Simulation summary

Li4Y3VO8 (C2, #5) | r²SCAN+U | mean spins with what they induce (V) 2 μB
Mn6FePt (P4/mmm, #123) | DFT (r2SCAN) | volume 14.0 Å³ per atom